Computed values

According to HSE06, Al on In's site with added F near the interface of amorphous HfO2 on amorphous In2O3 (0.3 Å into the amorphous In2O3 from interface 1) (remark: one site in one model; shallow levels aren't counted; the passivant doesn't stay bonded at the defect; includes a wider rearrangement of the stack; its depth differs with its charge) has a stable charge state q at EF = EV (amorphous In₂O₃) of 1 e and an equilibrium defect charge in the n-type limit, EF = EC of amorphous In₂O₃ of -1 e.